Computed values

crystal  symmetry  method  bulk modulus [GPa]
CsNa5Bi2  P3m1  DFT (LDA)  16
Rb3Li3Zn2CdS6  F222, orthorhombic  PET-MAD-S 1.6 (machine-learned potential)  30
Sc-Co-Mg compound ScCo2Mg  Cmcm, orthorhombic  DFT (PBEsol)  117
scandium silver selenide ScAgSe2  P-3m1, trigonal  DFT (r2SCAN)  69
Sc2Al3SiGe  Cm, monoclinic  SevenNet-0 (machine-learned potential)  87
Ag-Ga-Al compound Ag2GaAl6  C2/m, monoclinic  DFT (PBEsol)  85
La5PbSiO12  C2, monoclinic  MACE-MPA-0 (machine-learned potential)  124
Sc6As4TeS  C2/m, monoclinic  PET-MAD-S 1.6 (machine-learned potential)  80
scandium titanium tin oxide Sc2Ti2Sn2O  I4/mmm, tetragonal  MACE-MPA-0 (machine-learned potential)  94
Pd-Au-Zn compound Pd2AuZn3  P4/mmm, tetragonal  DFT (PBEsol)  156
MgZn5SSe5  Pm, monoclinic  SevenNet-l3i5+D3(BJ) (machine-learned potential)  65
La-Sc-Zn compound LaScZn2  P4/mmm, tetragonal  DFT (PBEsol)  65
Ta-V-W compound TaV5W6  Immm, orthorhombic  DFT (PBEsol)  262
Hg3SSe2  Cmc2_1, orthorhombic  Stillinger-Weber (force field)  57
MoRh4Pt4  I4/mmm  DFT (PBEsol)  297
TaTiPtAl3  P63mc  PET-OMat-S (machine-learned potential)  153
barium magnesium germanide BaMgGe  Pnma, orthorhombic  DFT (PBEsol)  37
yttrium manganese carbide YMnC2  P6_3/mmc, hexagonal  DFT (PBEsol)  163
Ge5Sb3  Pm-3m, cubic  AM05  71
nadorite (PbSbO2Cl)  -  hybrid DFT (HSE06)  52
Hf-Ru-Co-Rh compound Hf8Ru2CoRh  I4/mmm, tetragonal  MACE-MPA-0 (machine-learned potential)  152
Ti-V-Mn-Cu compound Ti6V6MnCu2  Fmmm, orthorhombic  PET-OMat-S (machine-learned potential)  138
MgZnSiGeP4  I-4, tetragonal  DFT (r2SCAN)  82
Sc-Ga-Al compound ScGaAl  Pnma, orthorhombic  PET-MAD-S 1.6 (machine-learned potential)  83
GaAl4As3Sb2  I-4m2, tetragonal  DFT (PBEsol)  63
SrPd2P4  I4/mmm  MACE-MPA-0 (machine-learned potential)  78
ScMoCr4  F-43m  SevenNet-l3i5 (machine-learned potential)  208
Sc-Ag-Zn-Ga compound Sc4Ag2ZnGa  R-3m, rhombohedral  DFT (PBEsol)  89
scandium gallium aluminum nitride ScGaAl2N4  Pm, monoclinic  DFT (PBEsol)  179
CuI2Br  P2_1/m, monoclinic  DFT (PBEsol)  17
Fe-Co-Ni compound Fe3Co2Ni3  P3m1, trigonal  DFT (PBEsol)  184
Nb2WTiC4  R3m  PET-OMAD-S (machine-learned potential)  284